Q: What does DFT-PBEsol give for RhIr (P$\bar{3}$m1)?
A: The in-plane ρλ product is 4.643 10⁻¹⁶ Ω m² and the c-axis resistivity–mean free path product is 2.845 10⁻¹⁶ Ω m².

Task: estimate the DFT-r2SCAN result for TiAlC2 (P3m1) (on the lattice of WAlC2) (remark: doubtful: two programs disagree under PBEsol).
Answer: in-plane ρλ product 23.73 10⁻¹⁶ Ω m² and c-axis resistivity–mean free path product 21.48 10⁻¹⁶ Ω m²

Task: estimate the DFT-r2SCAN result for face-centered cubic Al (uniaxial strain ε = -1.2% along [111]).
Answer: in-plane ρλ product 5.185 10⁻¹⁶ Ω m², c-axis resistivity–mean free path product 5.506 10⁻¹⁶ Ω m², E(ε) − E(0) 1.009 meV atom⁻¹ and tension-positive uniaxial stress -1.400 GPa

Q: What does DFT-r2SCAN give for YZr2Ni (P4mm)?
A: The in-plane ρλ product is 13.29 10⁻¹⁶ Ω m² and the c-axis resistivity–mean free path product is 26.31 10⁻¹⁶ Ω m².

Q: What does DFT-r2SCAN give for WZrC$_2$ (R$\bar{3}$m)?
A: The in-plane ρλ product is 11.59 10⁻¹⁶ Ω m² and the c-axis resistivity–mean free path product is 15.05 10⁻¹⁶ Ω m².

Q: What does DFT-r2SCAN give for D022 VNi$_3$?
A: The in-plane ρλ product is 12.54 10⁻¹⁶ Ω m² and the c-axis resistivity–mean free path product is 11.46 10⁻¹⁶ Ω m².

Q: What does WC give for body-centered cubic Ta (uniaxial ε_[111] = +2.4%, ε$_⊥$ = 0)?
A: The in-plane ρλ product is 4.305 10⁻¹⁶ Ω m² and the c-axis resistivity–mean free path product is 4.235 10⁻¹⁶ Ω m².

Task: estimate the DFT-PBEsol result for Mg$_2$La$_3$Ag (P4/mmm).
Answer: in-plane ρλ product 13.91 10⁻¹⁶ Ω m², c-axis resistivity–mean free path product 19.43 10⁻¹⁶ Ω m², Hill-averaged Poisson ratio 0.309, longitudinal wave velocity of the polycrystalline aggregate 3.456 km/s, transverse elastic wave velocity in the polycrystal 1.818 km/s and Debye characteristic temperature from elastic data 197.9 K